DFT results

r2SCAN meta-GGA gives a neutral vacant Ca site (VCa) in CaMoO5Si in C2/c, monoclinic (32 atoms per supercell) (remark: doubtful) a cell spin magnetic moment of 6 μ_B.
r2SCAN+D3(BJ) gives a neutral Te antisite on the Br site (TeBr) in Br2Sr2Te in R-3m, rhombohedral (35 atoms per supercell) an average outward breathing displacement of the defect's nearest neighbours of 0.116 Å and a largest displacement magnitude among host-lattice atoms of 0.130 Å.
SevenNet-0 (machine-learned potential) predicts that AsBaO6V in P312, trigonal has a lowest Γ-point phonon frequency excluding acoustic modes (imaginary reported as negative) of 73.05 cm⁻¹.
PET-OMat-S (machine-learned potential) gives a substitutional Ga impurity at the B site (GaB) in B2BeMg2Rh5 in P4/mbm, tetragonal (on 1 of 8 sublattice sites) a substitutional energy of 1.54 eV.
DFT (PBEsol) predicts that the (010) surface of CuHgInTe3 in Cm (8.9 Å film) has a calculated minimum direct band gap of 0.681 eV.
DFT-LDA predicts that neutral interstitial H (H_i) in As3Ge3La10 in P31m, trigonal (48 atoms per supercell) has a DOS within ~0.4 eV of E_F of 0.905 states/eV per atom.
DFT (PBEsol) gives a substitutional Te impurity at the Ru site (TeRu) in Al2Ru in Fddd, orthorhombic (on 1 of 8 sublattice sites) a substitutional energy of 5.91 eV.
r2SCAN meta-GGA predicts that the (010) surface of K2HgTe2 in C2/m (7.0 Å film) has a surface energy γ of 0.13 J/m^2.